## trigonal PdK2C2 (P-3m1, No. 164)
r2SCAN results
atomic volume: 24 Å³ per atom

## cubic GaYLaSi (F-43m, No. 216)
PBEsol+SOC results
atomic volume: 23 Å³ per atom

## trigonal MoTiReS6 (P3m1, No. 156)
rVV10 results
atomic volume: 19 Å³ per atom

## trigonal Zn2HgCd3S6 (P3m1, No. 156)
PET-OMat-S (machine-learned potential) results
atomic volume: 24 Å³ per atom

## monoclinic Sc6P3TeSe2 (C2/m, No. 12)
PET-MAD-S 1.6 (machine-learned potential) results
atomic volume: 20 Å³ per atom

## tetragonal WRuO5 (I4mm, No. 107)
HSE06 results
remark: doubtful
atomic volume: 17 Å³ per atom

## InB3As4 (P-4m2)
HSE06 results
atomic volume: 17 Å³ per atom

## rhombohedral VTaSr3O8 (R3m, No. 160)
SevenNet-0 (machine-learned potential) results
atomic volume: 16 Å³ per atom

## trigonal InSc4AlN6 (P3m1, No. 156)
PBEsol results
atomic volume: 11 Å³ per atom

## tetragonal Ta2ZrNbGe2 (I4mm, No. 107)
r²SCAN+SOC results
atomic volume: 18 Å³ per atom

## hexagonal Al3AuAgSr (P6_3/mmc, No. 194)
MS-PBEl results
atomic volume: 20 Å³ per atom

## cubic ZrScBa2O6 (Fm-3m, No. 225)
OFR2 results
atomic volume: 15 Å³ per atom

## cubic SnTi3 (Pm-3m, No. 221)
r²SCAN+SOC results
atomic volume: 18 Å³ per atom

## tetragonal Al3Co2W (P4/mmm, No. 123)
PBEsol results
atomic volume: 13 Å³ per atom

## monoclinic Cu4SiGeS4Te2 (Cm, No. 8)
r²SCAN+SOC results
atomic volume: 20 Å³ per atom

## rhombohedral CdPb4Te5 (R-3m, No. 166)
PBEsol results
atomic volume: 32 Å³ per atom

## tetragonal VTi3Zr2C6 (P4/mmm, No. 123)
r²SCAN+SOC results
atomic volume: 11 Å³ per atom

## trigonal Rh3P3I5Br (P31m, No. 157)
r²SCAN+D3(BJ) results
atomic volume: 25 Å³ per atom

## monoclinic GaAl7C2O8 (Cm, No. 8)
r2SCAN results
atomic volume: 13 Å³ per atom

## orthorhombic InCoIrHf (Imm2, No. 44)
PET-OMat-S (machine-learned potential) results
atomic volume: 16 Å³ per atom

## tetragonal TlKTe2 (I4/mcm, No. 140)
PET-OMAD-S+D3(BJ) (machine-learned potential) results
atomic volume: 31 Å³ per atom

## tetragonal Ga3La2Mg (P4/mmm, No. 123)
HSE06 results
atomic volume: 24 Å³ per atom

## tetragonal Pd4Li4Ge (I4/mmm, No. 139)
HSE06 results
atomic volume: 14 Å³ per atom

## GaAl3N2Sb2 (P3m1)
r²SCAN+SOC results
atomic volume: 18 Å³ per atom

## tetragonal AlCuCo (I4mm, No. 107), -2.4% strain applied along the [110] axis
BEEF-vdW results
atomic volume: 12 Å³ per atom

## cubic WZnRa2O6 (Fm-3m, No. 225)
LDA results
atomic volume: 13 Å³ per atom

## tetragonal Li2KF3 (I4/mmm, No. 139)
PET-MAD-S 1.6 (machine-learned potential) results
atomic volume: 11 Å³ per atom

## tetragonal Al3Rh2Ta (P4/mmm, No. 123)
optPBE-vdW results
atomic volume: 15 Å³ per atom

## orthorhombic InAuNiPd (Pmmm, No. 47)
PBEsol results
atomic volume: 15 Å³ per atom

## trigonal GaIn2Na3O6 (P-31m, No. 162), +2% strain applied along the [0001] axis
r2SCAN results
atomic volume: 12 Å³ per atom

## monoclinic Ga4ScLuS8 (C2/m, No. 12)
r2SCAN results
atomic volume: 21 Å³ per atom

## hexagonal HgSrSi (P6_3/mmc, No. 194)
HSE06 results
atomic volume: 26 Å³ per atom